Calculated properties

When N on O's site in amorphous InGaZnO4 (cooled at 270 K/ps) (charge +1, as N bonded to an O, with O bonded to Ga at 1.89 Å, Ga at 2.20 Å, and N bonded to Zn at 1.94 Å, Zn at 1.97 Å, Zn at 2.03 Å) is calculated with r2SCAN (remark: a learned potential made the glass), the bond length d(O-N) is 1.540 Å, the highest defect-mode frequency in the harmonic, fixed-host approximation is 758 cm^-1, the QTAIM charge of that O atom is -0.92 e and the QTAIM charge of that N atom is -0.89 e.
When nitrogen incorporated in place of oxygen in the amorphous Ga$_{2}$O$_{3}$ network (charge +1, as N bonded to an O, with O bonded to Ga at 1.97 Å, Ga at 2.27 Å, Ga at 2.29 Å, and N bonded to Ga at 1.92 Å, Ga at 1.97 Å, Ga at 2.05 Å) is calculated with r2SCAN (remark: a learned potential made the glass), the bond length d(O-N) is 1.535 Å, the highest defect-mode frequency in the harmonic, fixed-host approximation is 739 cm^-1, the QTAIM charge of that O atom is -0.88 e and the QTAIM charge of that N atom is -0.92 e.
We ran r2SCAN on the N-for-O substitution in amorphous In-Zn oxide with 1 In to every 2 Zn (charge +1, as N bonded to an O, with O bonded to In at 2.15 Å, In at 2.23 Å, In at 2.58 Å, and N bonded to Zn at 1.94 Å, In at 2.15 Å, In at 2.20 Å) (remark: a learned potential made the glass) and found that its bond length d(O-N) is 1.531 Å, its highest defect-mode frequency in the harmonic, fixed-host approximation is 751 cm^-1, its QTAIM charge of that O atom is -0.90 e and its QTAIM charge of that N atom is -0.85 e.